{"compound": "IrZn2Ge", "space_group": "P63/mmc", "method": "r2SCAN", "nearest neighbours (Ir–Ge) [Å]": 2.40, "nearest neighbours (Ir–Zn) [Å]": 2.64}
{"compound": "La4GaTe3", "space_group": "P2/c", "method": "r2SCAN+rVV10", "nearest neighbours (La–Ga) [Å]": 3.05, "nearest neighbours (La–Te) [Å]": 3.21}
{"compound": "TiCo2Pt", "space_group": "P4/mmm", "method": "r2SCAN", "nearest neighbours (Co–Co) [Å]": 2.61, "nearest neighbours (Ti–Pt) [Å]": 2.61}
{"compound": "Yb4Rh7As6", "space_group": "Im-3m", "method": "r2SCAN", "nearest neighbours (Rh–As) [Å]": 2.56, "nearest neighbours (Yb–Rh) [Å]": 2.94}
{"compound": "CaRu2Zn3", "space_group": "P6/mmm", "method": "r2SCAN", "nearest neighbours (Ru–Zn) [Å]": 2.57, "nearest neighbours (Ca–Ru) [Å]": 3.03}
{"compound": "La3Au9Sn2", "space_group": "Immm", "method": "r2SCAN", "nearest neighbours (Au–Au) [Å]": 2.70, "nearest neighbours (Au–Sn) [Å]": 2.78, "nearest neighbours (La–Au) [Å]": 3.23}
{"compound": "Sr4Ir", "space_group": "I41/amd", "method": "r2SCAN", "nearest neighbours (Sr–Ir) [Å]": 2.95}
{"compound": "Ti2VRh", "space_group": "P4/mmm", "method": "r2SCAN", "nearest neighbours (Ti–Rh) [Å]": 2.68, "nearest neighbours (Ti–V) [Å]": 2.70}
{"compound": "Zr5C4O", "space_group": "Immm", "method": "r2SCAN", "nearest neighbours (Zr–C) [Å]": 2.24, "nearest neighbours (Zr–O) [Å]": 2.34}
{"compound": "RbLiMg2Cl6", "space_group": "C2/c", "method": "r2SCAN+rVV10", "nearest neighbours (Mg–Cl) [Å]": 2.31, "nearest neighbours (Li–Cl) [Å]": 2.32, "nearest neighbours (Rb–Cl) [Å]": 3.15}
{"compound": "C13H13F3O2", "space_group": "P-1", "method": "r2SCAN+rVV10", "nearest neighbours (H–O) [Å]": 0.99, "nearest neighbours (C–H) [Å]": 1.08, "nearest neighbours (C–O) [Å]": 1.22, "nearest neighbours (C–F) [Å]": 1.34, "nearest neighbours (C–C) [Å]": 1.39}
{"compound": "EuYGe2O7", "space_group": "C2", "method": "r2SCAN", "nearest neighbours (Ge–O) [Å]": 1.75, "nearest neighbours (Y–O) [Å]": 2.24, "nearest neighbours (Eu–O) [Å]": 2.30}
{"compound": "La2ZnSn2", "space_group": "C2/m", "method": "r2SCAN", "nearest neighbours (Zn–Sn) [Å]": 2.75, "nearest neighbours (La–Zn) [Å]": 3.07}
{"compound": "Tl3HoSb2Se6", "space_group": "C2/m", "method": "r2SCAN+rVV10", "nearest neighbours (Ho–Se) [Å]": 2.85, "nearest neighbours (Sb–Se) [Å]": 2.87, "nearest neighbours (Tl–Se) [Å]": 3.25}
{"compound": "ZrRh3In2", "space_group": "P4/mmm", "method": "r2SCAN", "nearest neighbours (Rh–In) [Å]": 2.79, "nearest neighbours (Zr–Rh) [Å]": 2.79}
{"compound": "Ca2ScRh5Ge2", "space_group": "P4/mbm", "method": "r2SCAN", "nearest neighbours (Rh–Ge) [Å]": 2.44, "nearest neighbours (Sc–Rh) [Å]": 2.80, "nearest neighbours (Ca–Ge) [Å]": 2.87}